Simulation summary

| compound | symmetry | method | remark | result |
|---|---|---|---|---|
| V4GaC2P | P-6m2 | r2SCAN | - | shortest V–C bond length 2.01 Å; shortest V–P bond length 2.39 Å; shortest V–Ga bond length 2.70 Å |
| Ca₃TaNb₃N₈ | R3̄m | r2SCAN | - | interband ε_2 at 0.5 eV 7.2; interband ε_2 at 0.75 eV 3.9; interband ε_2 at 1 eV 4.4; interband ε_2 at 1.25 eV 0.72; interband ε_2 at 1.5 eV 0.24; interband ε_2 at 2 eV 1.4 |
| AgGe₂TeSe₂ | Cmc2₁ | r²SCAN+rVV10 | - | unscreened free-carrier plasma energy ħω_p 1.92 eV; lowest bare plasma energy over all polarisations 0.84 eV; lowest bulk plasmon energy 15.97 eV; solar absorptance of an opaque sample 67 %; T_vis of a 10 nm film 58 %; width of the hyperbolic region 0.00 eV |
| olivine Tm₂ZnS₄ | - | r²SCAN shifted to the HSE06 gap | 4f levels left out | E_onset (direct absorption, α = 1/μm) 3.84 eV; computed optical absorption onset relative to E_g 0.47 eV; E_onset (direct absorption, α = 10/μm) 4.29 eV; direct absorption coefficient at 589 nm 0.00 per μm; maximum theoretical PV efficiency for a 0.5-micrometer-thick absorber (direct absorption only) 0.5 % |
| LiLuCu2As2 | P-3m1 | r2SCAN | - | shortest Cu–As bond length 2.41 Å; shortest Li–Cu bond length 2.61 Å; shortest Lu–As bond length 2.89 Å |
| Sr₂YMnS₅ | Cmc2₁ | r2SCAN | - | mean net atomic charge of Sr from Bader analysis 1.56 e; mean net atomic charge of Y from Bader analysis 2.01 e; mean net atomic charge of Mn from Bader analysis 1.21 e; mean net atomic charge of S from Bader analysis -1.27 e |
| Pd₄Cu₃Zn₂ | P3̄m1 | r2SCAN | - | volume-normalized absorption cross section of a small nanosphere in water (400–700 nm) 22 μm²/μm³; volume-normalized absorption cross section of a small nanosphere in water (700–1350 nm) 4.8 μm²/μm³ |
| Ca₄PdGa | C2/c | r2SCAN | - | g(E_F) 0.60 per eV per atom |
| Y6ScIn2 | C2/m | r2SCAN | - | shear modulus 28.3 GPa; elastic modulus (E) 71.4 GPa; ν 0.26; D_calc 5.07 g/cm³; bulk modulus B 50.2 GPa; A^U 0.60 |
| L21 Rh₂HfAl | - | r2SCAN | - | average volume of rhodium atoms by Bader partitioning 20.9 Å^3; average volume of hafnium atoms by Bader partitioning 12.1 Å^3; average volume of aluminum atoms by Bader partitioning 7.6 Å^3 |
| Rb₂AsCl₅ | I4mm | r²SCAN+rVV10 | - | computed band gap 3.38 eV |
| Ba₃GeI₂ | Fddd | r²SCAN+rVV10 | - | mean net atomic charge of Ba from Bader analysis 1.28 e; mean net atomic charge of Ge from Bader analysis -2.15 e; mean net atomic charge of I from Bader analysis -0.85 e |